Simulation summary

Compound, Symmetry, System, Theory, Remark, Result
α-cristobalite SiO2(101) with 4.9 single silanols per nm², -, "band of the O-H stretch of OH bonded to Hf (2 modes per cell) at the reacting site before the step O-Hf(NEtMe)(OH)2* + H2O → O-Hf(OH)3* + HNEtMe (earlier: Hf(NEtMe)4 binds at O-H and loses NEtMe as HNEtMe, then H2O replaces the grafted group's NEtMe with OH, releasing HNEtMe (twice)), 1.6 nm² cell", r2SCAN+rVV10, such values missed their lab check in r2SCAN+rVV10, "intensity-weighted harmonic frequency ΣI_iω_i/ΣI_i 3843 1/cm; anharmonicity-corrected wavenumber (Morse model) 3657 1/cm; harmonic freq. (deuterated, H → D) 2799 1/cm"
amorphous HfO2 with 6.7 OH per nm², -, "loss peak (mostly the O-H stretch of weakly hydrogen-bonded OH bonded to two Hf; the lower in wavenumber of 2 such) in the infrared difference spectrum (after less before, reacting groups only, field normal to the surface, 20 cm-1 line width) of the step O-H* + O-HfCl3* → (O)2HfCl2* + HCl (earlier: HfCl4 binds at O-H and loses Cl as HCl), 1.2 nm² cell", r2SCAN+rVV10, "such values missed their lab check in r2SCAN+rVV10; one small patch, and a learned potential made the glass; the product may have lower forms", harmonic frequency 3674 1/cm
4H-SiC, -, "interstitial O next to a Sc atom occupying a Si lattice site (O_i–Sc_Si), 4H polytype, charge -1, Cs symmetry, local vibrational mode: the 2nd highest of 3, mostly of atoms other than the defect's O", PBEsol at r2SCAN's lattice, may lie within the host's longitudinal optical band, harmonic vibrational frequency 981 1/cm
OH-terminated α-Al2O3(0001) with 15.3 bridging OH nm⁻², -, "gain peak (mostly the antisymmetric C-H stretch of CH2 bonded to two C) in the infrared difference spectrum (after less before, reacting groups only, field normal to the surface, 20 cm-1 line width) of the step O-H* + Ru(EtCp)2 → O-Ru(EtCp)* + EtCpH, 1.4 nm² cell", r2SCAN+rVV10, such values missed their lab check in r2SCAN+rVV10; the product may have lower forms, harmonic frequency 3004 1/cm
bare GaN(10-10) surface, -, "band of the skeletal bend at N bonded to two C and two Ga (mixed with the skeletal bend at Ga bonded to four N; rock of CH3 bonded to N; the higher in wavenumber of 2 such; one mode per cell) at the reacting site after the step Hf(NMe2)4 → Hf(NMe2)3* + NMe2*, 1.0 nm² cell", r2SCAN+rVV10, the product may have lower forms, "harmonic frequency 515 1/cm; harmonic freq. (deuterated, H → D) 437 1/cm"
uncovered (100) face of copper, -, "band of the rock of CH3 bonded to N (the 2nd highest in wavenumber of 4 such; one mode per cell) at the reacting site after the step SiMe3(NMe2) → SiMe3* + NMe2*, 1.0 nm² cell", rev-vdW-DF2, such values missed their lab check in r2SCAN+rVV10; the product may have lower forms, harmonic frequency 1102 1/cm
A-La2O3, -, "Si atom occupying a La lattice site next to a N atom occupying an O lattice site (Si_La–N_O), charge 0, at a 4-fold site of O, C1 but nearly Cs symmetry, local vibrational mode: the highest of 5, mainly a stretch of Si-N", RPBE at r2SCAN's lattice, "its lab check passed, but had no case like this", harmonic vibrational frequency 848 1/cm
H/Si(110) (H-capped everywhere but the reacting site), -, "band of the bend of SiH bonded to three Si (4 modes per cell) at the reacting site after the step PH3(g) → PH2* + H* (at two bonded surface atoms (bare Ge and bare Ge)), 1.3 nm² cell", GGA-PBEsol, the product may have lower forms, intensity-weighted harmonic frequency ΣI_iω_i/ΣI_i 589 1/cm
zinc-blende GaSb, -, "interstitial H next to a Si atom occupying a Sb lattice site (H_i–Si_Sb), charge 0, C3v symmetry, local vibrational mode: the highest of 4, mainly a stretch of Si-H", r²SCAN, "rough, as the stretch pulls hard on its neighbours", harmonic vibrational frequency 1893 1/cm; harmonic frequency calculated in the 64-atom host supercell with one k-point 1898 1/cm; wavenumber ν̃ in the harmonic approximation for ²H on the defect's H site 1351 1/cm
"β-Si3N4(0001) (NH2: 6.0 nm⁻², NH: 6.0 nm⁻²)", -, "band of the bend of NH bonded to Ru and Si (mixed with the bend of CH bonded to two C and Ru; the higher in wavenumber of 2 such; one mode per cell) at the reacting site after the step N-H* + RuCp2 → N-Ru(C5H5)* + CpH, 1.5 nm² cell", GGA-PBEsol, such values missed their lab check in r2SCAN+rVV10; the product may have lower forms, harmonic frequency 996 1/cm
Ge-I, -, "interstitial O next to substitutional C (O_i–C_Ge), at the measured lattice, charge 0, Cs symmetry, local vibrational mode: the 3rd highest of 5", HSE, -, harmonic frequency calculated in the 64-atom host supercell with one k-point 543 1/cm
"Ru(0001), with a quarter layer of O in hcp hollows (2×2)", -, "band of the umbrella of CH3 bonded to C (mixed with the scissor of CH2 bonded to C and two Ru; 2 modes per cell) at the reacting site after the step ZnEt2 → ZnEt* + Et*, 1.0 nm² cell", rev-vdW-DF2, such values missed their lab check in r2SCAN+rVV10; the product may have lower forms, intensity-weighted harmonic frequency ΣI_iω_i/ΣI_i 1361 1/cm
C, Fd-3m, "Ge on C's site next to interstitial C, charge -2, Cs symmetry, local vibrational mode: the 2nd highest of 5 found about its light atoms", HSE06 at r2SCAN's lattice, "the defect has a further local mode, which wasn't calculated", harmonic vibrational frequency 1660 1/cm
bare Mo(110), -, "band of the antisymmetric deformation of CH3 bonded to three Mo (the higher in wavenumber of 2 such; one mode per cell) at the reacting site after the step OMe* → O* + CH3* (earlier: OMe is adsorbed alone), 1.1 nm² cell", rev-vdW-DF2, such values missed their lab check in r2SCAN+rVV10; the product may have lower forms, harmonic frequency 1357 1/cm
uncovered (111) face of iridium, -, "band of the Ir-H stretch of IrH bonded to 9 Ir (one mode per cell) at the reacting site before the step Me* + H* → CH4 (earlier: CH4 dissociates at a bond to H), 1.0 nm² cell", GGA-PBEsol, such values missed their lab check in r2SCAN+rVV10, harmonic frequency 2177 1/cm
cubic CdTe, -, "Cd vacancy defect next to a F atom occupying a Te lattice site (v_Cd–F_Te), charge +1, Cs symmetry, local vibrational mode: the highest of 2 found about its light atoms, an asymmetric Cd-F-Cd stretch", PBEsol at r2SCAN's lattice, the structure may be metastable in r2SCAN, harmonic frequency calculated in the 64-atom host supercell with one k-point 343 1/cm
amorphous InGaZnO4 with 6.9 OH per nm², -, "band of the O-H stretch of OH bonded to Ga (one mode per cell) at the reacting site before the step O-H* + SiMe3(NMe2) → O-SiMe3* + HNMe2, 1.2 nm² cell", r2SCAN+rVV10, "such values missed their lab check in r2SCAN+rVV10; one small patch, and a learned potential made the glass", "harmonic frequency 3814 1/cm; anharmonicity-corrected wavenumber (Morse model) 3628 1/cm; harmonic freq. (deuterated, H → D) 2776 1/cm"
cubic Y2O3, Ia-3, "N on O's site next to Si on Y's site, charge +1, C1 symmetry, local vibrational mode: the 2nd highest of 5", RPBE at r2SCAN's lattice, "its lab check passed, but had no case like this", harmonic vibrational frequency 741 1/cm
zincblende ZnS(110) surface with one H2S adsorbed per surface Zn atom and 1/3 of the molecules dissociated to SH + H, -, "band of the wag of SH2 bonded to Zn (mixed with the rock of SH2 bonded to Zn; the higher in wavenumber of 2 such; one mode per cell) at the reacting site after the step S-H* + HfCl4 → S-HfCl3* + HCl, 1.2 nm² cell", r2SCAN+rVV10, the product may have lower forms, "harmonic frequency 543 1/cm; harmonic freq. (deuterated, H → D) 392 1/cm"
AlN(10-10) passivated with one NH2 group on every outermost Al and one H atom on every outermost N, -, "band of the rock of NH2 bonded to Al (mixed with the Al-N stretch of NH2 bonded to Al; 4 modes per cell) at the reacting site after the step N-H* + N-Hf(NH2)3* → (N)2Hf(NH2)2* + NH3 (earlier: HfCl4 binds at N-H and loses Cl as HCl, then NH3 replaces the grafted group's Cl with NH2, releasing HCl (three times)), 0.9 nm² cell", r2SCAN+rVV10, the product may have lower forms, intensity-weighted harmonic frequency ΣI_iω_i/ΣI_i 718 1/cm